transition-state theory with Eckart tunneling on ωB97M-V//ωB97X-D3(BJ) gives the abstraction reaction Ru(cymene)(tmm) + CH3 -> Ru(cyclo[C(CH(CH3)2)CHCHC(CH2)CHCH])(tmm) + CH4 (gas phase) (cymene: p-cymene, tmm: trimethylenemethane) (remark: not checked against measurements) a log10 per-collision reaction probability (HPL, 100 °C) of -10.3, a log10 per-collision reaction probability (HPL, 200 °C) of -9.3, a log10 per-collision reaction probability (HPL, 300 °C) of -8.6 and a log10 per-collision reaction probability (HPL, 400 °C) of -8.0. transition-state theory with Eckart tunneling on ωB97M-V//ωB97X-D3(BJ) gives the gas-phase formation of SiBr(CH3)3 and HCl from SiCl(CH3)3 and HBr by protonolysis (remark: this method missed its lab check on rates) a log10 per-collision reaction probability (HPL, 100 °C) of -24.4, a log10 per-collision reaction probability (HPL, 200 °C) of -20.0, a log10 per-collision reaction probability (HPL, 300 °C) of -17.2 and a log10 per-collision reaction probability (HPL, 400 °C) of -15.1. transition-state theory with Eckart tunneling on ωB97M-V//ωB97X-D3(BJ) gives the metathesis reaction BHBr2 + SiH4 → BH2Br + SiH3Br in the gas phase (remark: not checked against measurements) a log10 per-collision reaction probability (HPL, 100 °C) of -13.9, a log10 per-collision reaction probability (HPL, 200 °C) of -11.8, a log10 per-collision reaction probability (HPL, 300 °C) of -10.4 and a log10 per-collision reaction probability (HPL, 400 °C) of -9.4.